DFT results

[r2SCAN] MgAl4B2O10 (P21/c): formation energy = -3.1 eV per atom
[r2SCAN] Ca7CuAl17Se32 (P1): net magnetic moment = 0.0 μB per atom
[r2SCAN] NaSr3Fe8As8 (C2/m): shear modulus = 29 GPa, Young's modulus = 74 GPa
[r2SCAN+rVV10] AgCdSb2Se3S2 (R3m): density = 5.48 g/cm³, energy above competing phases = 128 meV/atom, cohesive energy = 2.94 eV/atom, states at Fermi level = 0.33 per eV per atom
[r2SCAN] Pb2Y4N3 (P-3m1) (remark: the magnetic order is undecided): net magnetic moment = 0.1 μB per atom
[HSE06 with spin-orbit coupling] monoclinic BiScO3: calculated band gap = 3.6 eV
[r2SCAN+U] Sr6MgFe2WO14 (C2) (remark: the magnetic order is undecided): largest atomic moment = 3.70 μB, magnetisation = 0.30 T, lead of parallel spins over the best other order = 0.0 meV per magnetic atom
[r2SCAN] TiTaNbMo2Tc2 (R3m): net magnetic moment = 0.0 μB per atom
[optB86b-vdW] Sn2O3 (R-3): density = 5.53 g/cm³, energy above competing phases = 49 meV/atom
[HSE06] Ag2HgSnSe3S (Cm): calculated least direct gap = 0.60 eV, calculated band gap with spin-orbit coupling = 0.54 eV
[r2SCAN+U] Ca7BeMn8Te8O48 (P1) (remark: the magnetic order is undecided): largest atomic moment = 2.62 μB
[r2SCAN+rVV10] Cs3VSe4 (Pnma): calculated band gap = 1.7 eV